First-principles data

## Ag2CuSiSSe3 in Cm, on the lattice of Ag2CdSiSSe3
PET-OMat-S (machine-learned potential) results
lowest zone-centre optic mode frequency (negative when imaginary): 46.89 cm⁻¹

## Ga2AsPS6Se2 in P1
DFT (PBEsol) results
low-frequency dielectric constant: 10.3

## Pb2Sb2O4IBr in Pm
r2SCAN+rVV10 results
enthalpy of formation: -1.36 eV atom⁻¹

## Sc3AlN4 in I4/mmm, +1% biaxial strain in the (001) plane
r2SCAN meta-GGA results
cell volume per atom: 10.9 Å³ per atom

## Cs2AgBiBr6 in Fm-3m, at 6 GPa
HSE06 hybrid DFT results
cell volume per atom: 31.3 Å³ per atom

## ZrW2S5Se in Cm, +2.25% biaxial strain in the (001) plane
optPBE-vdW results
cell volume per atom: 21.7 Å³ per atom

## NbTaAl6 in P4/mmm
MS-PBEl results
remark: doubtful: the average over energy may be far from the value at the Fermi level itself, and can even change the other way
electronic density of states near the Fermi level (within about 0.2 eV): 0.137 states/eV per atom

## CePdGa6 in P4/mmm
DFT (PBEsol) results
cell volume per atom: 18.1 Å³ per atom

## La3Zn2Al in P4/mmm
r2SCAN meta-GGA results
ρ_0 × λ (∥ c): 14.25 10⁻¹⁶ Ω m²

## TaNbB4 in Pmmm, 1 + 1 superlattice
AM05 results
cell volume per atom: 9.0 Å³ per atom

## SrInClBr2 in P21/m, +2.4% biaxial strain in the (001) plane
r2SCAN meta-GGA results
low-frequency dielectric constant: 10.9

## Ca2LuS3 in P-3m1
r2SCAN meta-GGA results
remark: without LO-TO splitting
highest-frequency Γ mode without LO–TO splitting: 313 cm⁻¹